| formula | space group | theory | remark | ΔE<sub>f</sub> [eV/atom] |
|---|---|---|---|---|
| Co-Ga compound CoGa<sub>2</sub> | P4/mmm, No. 123 | DFT (PBEsol) | - | -0.32 |
| Zr3TiBi2P2 | P3m1 | r2SCAN meta-GGA | - | -1.05 |
| SnGe<sub>2</sub>Te<sub>3</sub> | Cm, No. 8 | r2SCAN meta-GGA | - | -0.10 |
| magnesium zirconium titanium oxide MgZrTiO<sub>5</sub> | Cmc2<sub>1</sub>, No. 36 | DFT (PBEsol) | - | -3.17 |
| lanthanum iron germanide LaFeGe | I4<sub>1</sub>md, No. 109 | PET-OMat-S (machine-learned potential) | not the ground state | -0.39 |
| In<sub>3</sub>GaN<sub>2</sub>SbP | Cm, No. 8 | optPBE-vdW | - | 0.08 |
| cesium tin phosphide CsSnP | R3m, No. 160 | DFT-LDA | - | -0.45 |
| Hf<sub>3</sub>Pt<sub>3</sub>Ge<sub>2</sub>C | I-4m2, No. 119 | DFT (PBEsol) | - | -0.45 |
| Sc-Li-Ga-Al compound ScLiGaAl | Pmmm, No. 47 | r2SCAN meta-GGA | - | -0.42 |
| InBAl<sub>3</sub>Sb<sub>5</sub> | Imm2, No. 44 | TM | doubtful: it includes the strain energy of another functional's geometry | 0.17 |
| Pb<sub>2</sub>Zn<sub>3</sub>S<sub>2</sub>Te<sub>3</sub> | R3m, No. 160 | DFT (PBEsol) | - | -0.34 |
| NaLiSrBr4 | Cm | DFT (PBEsol) | - | -1.89 |
| gallium aluminum phosphide GaAl<sub>2</sub>P<sub>3</sub> | Pmn2<sub>1</sub>, No. 31 | PET-OMat-S (machine-learned potential) | - | -0.56 |
| Ti2Ta | Cmcm | r2SCAN meta-GGA | - | 0.09 |
| tin lead silicide Sn<sub>2</sub>PbSi | P3m1, No. 156 | HSE06 hybrid DFT | - | 0.22 |
| ordered Sn<sub>0.25</sub>Ge<sub>0.75</sub>S<sub>2</sub> | P1, No. 1 | DFT (PBEsol) | - | -0.32 |
| PtV2Si2 | P4/mbm | MACE-MPA-0 (machine-learned potential) | - | -0.58 |
| Sr<sub>2</sub>CuInO<sub>3</sub>Te | P4/nmm, No. 129 | MACE-MPA-0 (machine-learned potential) | - | -1.81 |
| copper mercury indium selenide CuHg<sub>2</sub>InSe<sub>4</sub> | Cm, No. 8 | WC | doubtful: it includes the strain energy of another functional's geometry | -0.29 |
| Cd2ZrO4 | Imma | vdW-DF | - | -2.34 |
| Hf-Ti-Al compound Hf<sub>2</sub>TiAl | P4/mmm, No. 123 | SCAN+rVV10 | - | -0.26 |
| Y-V-Pt compound Y<sub>2</sub>VPt<sub>3</sub> | R-3m, No. 166 | HSE06 hybrid DFT | - | -1.13 |
| tantalum silicide TaSi | P-6m2, No. 187 | r2SCAN+D3(BJ)-ATM | - | -0.28 |
| Sc-Mn-Rh-Pt compound ScMnRhPt | F-43m, No. 216 | MS2 | - | -0.78 |
| HfPtNiGa | P-6m2 | HSE06 hybrid DFT | - | -0.90 |
| Ni-Cu compound NiCu<sub>3</sub> | Pm-3m, No. 221 | DFT-LDA | - | 0.01 |
| CdZnTe2 | Cm | HSE06 hybrid DFT | - | -0.60 |
| fergusonite LuTaO<sub>4</sub> | C2/c, No. 15 | r2SCAN+D3(BJ)-ATM | doubtful: it includes the strain energy of another functional's geometry | -3.55 |
| BAl<sub>3</sub>P<sub>2</sub>Sb<sub>2</sub> | Cm, No. 8 | r2SCAN meta-GGA | - | -0.16 |
| Cd<sub>2</sub>Zn<sub>4</sub>Se<sub>4</sub>STe | P1, No. 1 | PET-OMAD-S+D3(BJ) (machine-learned potential) | - | -0.55 |
| Cs<sub>3</sub>RbH<sub>4</sub>Se<sub>4</sub> | P1, No. 1 | r2SCAN meta-GGA | - | -0.84 |
| Ca-Hf-Ir compound CaHfIr | P4/nmm, No. 129 | DFT (PBEsol) | - | -0.56 |